Compound	System	Method	Remark	Result
gas-phase reaction BiF3 → BiF2 + F	-	a collision-limit estimate on ωB97M(2)//PBE0-D3(BJ)	not checked against measurements	log10(k∞,max/s⁻¹) at 200 °C -30.2; log10(k∞,max/s⁻¹) at 300 °C -22.0; log10(k∞,max/s⁻¹) at 400 °C -16.2
gaseous La(iPrCp)	name: (isopropylcyclopentadienyl)lanthanum	binary-encounter-Bethe (BEB) theory on Hartree-Fock orbitals with an ωB97M-V threshold	not checked against measurements; its ionization threshold is unsure; Hartree-Fock's electronic state may differ from DFT's; a ground state's spin is unsure; spin-contaminated	maximum total electron ionization cross section σ_max 26.2 Å²; position of the maximum in the electron ionisation cross-section 63 eV
bare (0001)-oriented β-Si3N4 surface	reacted ZnEt2 (split into C2H5Zn (on N and Si) and C2H5 (on Si)), coverage = 0.67/nm2	r2SCAN on r2SCAN+rVV10 geometries	the surface is metastable, as it has a lower form; other products may be lower	adsorbate-induced VL shift vs. the surface before adsorption -0.67 eV
interstitial O in amorphous In-Ga-Zn oxide (In:Ga:Zn = 2:1:3)	at a site where it rests at charge 0 as a peroxide ion, with O bonded to Zn at 2.01 Å, Zn at 2.01 Å, Zn at 2.05 Å, and O bonded to Zn at 1.92 Å, In at 2.20 Å	r2SCAN	a learned potential made the glass; not checked against measurements, and a related check on crystals missed; the RPA puts such levels lower in energy; one site in one model	charge-state transition level (0/−2) under the CBM 0.72 eV
a-HfO2-coated a-In2O3	O atom (bonded to 3 In at 2.11 to 2.18 Å; 3.8 Å into the amorphous In2O3 from the interface) in a stack	PBEsol ΔSCF on HSE06 geometries	atoms' shifts narrowly missed their lab check; one small model of the interface	ΔBE(O 1s) vs. the amorphous In2O3 interior mean -0.25 eV; O 1s BE shift due to initial-state effects, relative to the average BE inside the a-In2O3 layer -0.15 eV; ΔBE(O 1s) from final-state screening (vs. a-In2O3 interior average) -0.10 eV
the reaction SiIOC(CH3)(CHC(CH3)(O))* → SiOC(CH3)(CHC(CH3)(O))* + I* on Si-terminated NiSi2(111)	-	harmonic transition-state theory on r2SCAN+rVV10//rev-vdW-DF2	the same calculation in rev-vdW-DF2 missed its lab check on barriers; close to its periodic image, so may depend on the cell's size	200 °C forward rate constant, log10(k/s⁻¹) 9.0; 300 °C forward rate constant, log10(k/s⁻¹) 9.6; 400 °C forward rate constant, log10(k/s⁻¹) 10.0; log10 of the reverse rate constant in s⁻¹ at 300 °C, per site at unit coverages 9.4
O vacancy near the interface of Hf0.5Zr0.5O2/SiO2 on the Si(001) substrate	2.3 Å into the amorphous SiO2 from interface 3, the second interface of SiO2 with Hf0.5Zr0.5O2, at a site bonded to 2 Si	HSE06	one site in one model; this method missed its lab check	isotropic Si-29 hyperfine coupling constant of the atom with the largest spin density, charge state +1 -1106.3 MHz
amorphous InGaZnO4 with a low mass density of 4.75 g cm⁻³	Ga atom (neighbours O at 1.84, 1.87 and 1.87 Å; H at 1.62 Å; nearest metal Zn at 3.16 Å; 1.62 Å from the defect) at an O vacancy holding two H (charge 0; as two H on metals; the missing O was bonded to 2 In, 1 Ga and 1 Zn; nearest metals In at 2.0 Å, Ga at 2.3 Å, In at 2.5 Å, Zn at 2.5 Å and Zn at 3.4 Å)	HSE06 ΔSCF on r2SCAN geometries	not checked against measurements; a learned potential made the glass	Ga 2p chemical shift in binding energy, referenced to the average of all Ga sites in the defect-free film 0.10 eV
polar orthorhombic (Pca21) ZrO2 with Gd on 6.25% of the cation sites and Ta on 6.25% of the cation sites	stress-free, one quasi-random Zr28Gd2Ta2O64 cell	r2SCAN+rVV10	-	effective coordination of O atoms 3.3; mean interatomic distance from O to its bonded neighbors 2.142 Å
polar Pca2₁ Hf0.5Zr0.5O2 containing Ba on 6.25% of cation sites together with compensating O-site vacancies on 3.12% of O sites	σ = 0, Hf15Zr15Ba2O62 SQS (one configuration), homogeneous P reversal through Pbcm, O anions traversing the metal planes	LDA	not checked against measurements	switching barrier Eb 124.9 meV per formula unit; energy difference between the reversed and initial states at fixed dopant positions -0.3 meV per formula unit; spontaneous polarisation along c, taken as half the switched charge 60.0 μC/cm2
C16 copper dialuminide	titanium dopant on a copper site (Ti_Cu)	RPBE	not checked against measurements	minimum principal component of the elastic dipole tensor (positive = expansive) 6.4 eV; second-largest principal component of the elastic dipole tensor (positive if the defect expands the lattice) 6.4 eV; P1 (elastic dipole principal values ordered P1 ≥ P2 ≥ P3, positive for dilatation of the crystal) 6.5 eV
ferroelectric orthorhombic (Pca2_1) Hf0.5Zr0.5O2 with 1.56% uncompensated oxygen vacancies (per O site)	(111) film with εxx = εyy = -2% in the film plane, one quasirandom Hf16Zr16O63 supercell, monodomain, index 1 for the long axis, index 3 for the polarization direction relative to fluorite	r2SCAN	not checked against measurements	piezoelectric charge constant d33,f of a clamped film, perpendicular to the film plane -4.06 pm/V
C adatom on Si-terminated tetragonal WSi2(112)	-	RPBE//rev-vdW-DF2	the same calculation in rev-vdW-DF2 missed its lab check; the surface itself rearranges	formation energy ΔEf with respect to gaseous CH4 and H2 2.46 eV
hydroxylated bixbyite In2O3(111) surface with 3.4 bridging OH/nm²	band of the symmetric Si-C stretch of CH3 bonded to Si (one mode per cell) at the reacting site after the step O-H* + SiMe3(NMe2) → O-SiMe3* + HNMe2, A_cell = 1.8 nm²	rev-vdW-DF2	the product may have lower forms	mean bond distance of the stretching bonds 1.884 Å
gaseous SiF(NCO)	name: fluoro(isocyanato)silicon	CCSD(T)//ωB97X-D3(BJ)	not checked against measurements	IE_v 10.32 eV; adiabatic ionisation potential (AIP) 9.83 eV; vertical first electron affinity 0.55 eV; adiabatic EA 0.79 eV; vertical photodetachment energy of the anion 1.02 eV
Ru(0001)-(2×2) with 0.25 ML of O in hcp sites	surface Ru atom (bonded to O and 9 Ru, and to N of the adsorbate; 0.9 Å below the adsorbate-free surface's top heavy atom) beside intact adsorbed ZrCp(NMe2)3, coverage = 0.99/nm2	r2SCAN on r2SCAN+rVV10 geometries	-	Bader atomic charge q(Ru) in the electronic ground state 0.32 e; final-state Bader charge of Ru, including the core-hole charge 0.01 e
amorphous In-Ga-O with In:Ga = 1:1	O atom (bonded to 2 In and 2 Ga; 3.95 Å from the defect) at an O vacancy (charge +2; the missing O was bonded to 1 In and 2 Ga; nearest metals In at 2.1 Å, Ga at 2.2 Å, Ga at 2.3 Å, Ga at 2.7 Å and Ga at 3.2 Å)	HSE06 on r2SCAN geometries	such values missed their lab check; a learned potential made the glass; includes a lasting rearrangement of the glass	¹⁷O quadrupole coupling C_Q (eQV_zz/h) -3.68 MHz
cassiterite (stannic oxide)	oxygen self-interstitial (O_i), charge +1, spin 1/2, about C1 symmetry, nucleus: Sn with 6 O at 1.96 to 2.10 Å, 2.09 Å from the atom with the most spin	r2SCAN on HSE06 geometries	-	Voronoi spin population of the atom 0.000 electrons
a-SiO2 with a surface OH coverage of 4.1 per nm²	tricarbonyl(1,3-cyclohexadiene)ruthenium adsorbed on a full inhibitor layer of acetic acid (bound by AcOH + OH* → C2H3O2* + H2O; 3.4 per nm²), slab cell with a surface area of 1.45 nm²	transition-state theory on rev-vdW-DF2//r2SCAN+rVV10	not checked against measurements; one patch of a glass that a learned potential made; the slab has a lower form; with estimated vibrations	common logarithm of k_des in s⁻¹ for the molecularly adsorbed species leaving intact at 150 °C 11.9
a free-standing (010) film of 8 cation layers cut from polar orthorhombic (Pca21) HfO2	polar axis c, with 2 H2O taken up on each face per 26 Å² cell	LDA on r2SCAN+rVV10 geometries	not checked against measurements; sensitive to the arrangement of H	vacuum-level difference ΔE_vac between the two sides (absolute value) 0.00 eV
gas-phase reaction NbCl4(NCO) → NbCl4 + NCO	-	a collision-limit estimate on r2SCAN-D4//PBE0-D3(BJ)	not checked against measurements	log10(k∞,max/s⁻¹) at 200 °C -16.2; log10(k∞,max/s⁻¹) at 300 °C -10.1; log10(k∞,max/s⁻¹) at 400 °C -5.8
otherwise H-passivated Si(001)-2×1 surface	reaction P(SiH3)3(g) → P(SiH3)2* + SiH3* (dissociative adsorption) at the two atoms of one dimer (bare Si and bare Si), lateral cell area of 2.36 nm²	rev-vdW-DF2//r2SCAN+rVV10	r2SCAN+rVV10 missed its lab check on barriers	activation barrier relative to the adsorbed state 0.29 eV; saddle-point energy relative to the separated reactants -1.09 eV; barrier for the reverse reaction 1.43 eV
germanium	substitutional chromium impurity (Cr_Ge), M_tot = 3 μ_B at q = -1, M_tot = 4 μ_B at q = -2	DD-r2SCAN	one charge would lose its carrier to a band; this level is far from its measurements; such values missed their lab check	Franck–Condon energy EFC in final charge state -1, from the ground-state geometry of initial charge state -2 0.10 eV; Huang–Rhys factor in charge state -1, starting from the geometry of charge state -2 8.9; effective harmonic phonon energy of the q = -1 potential energy curve in the -1/-2 configuration coordinate diagram 11 meV; Franck–Condon energy EFC in final charge state -2, from the ground-state geometry of initial charge state -1 0.08 eV; Huang–Rhys factor in charge state -2, starting from the geometry of charge state -1 9.2; effective harmonic phonon energy of the q = -2 potential energy curve in the -1/-2 configuration coordinate diagram 9 meV
gas-phase electron-impact dissociative ionization e + ZrOCl2 → ZrOCl⁺ + Cl + 2e	-	CCSD(T)//ωB97X-D3(BJ)	not checked against measurements	thermochemical threshold at 0 K 12.23 eV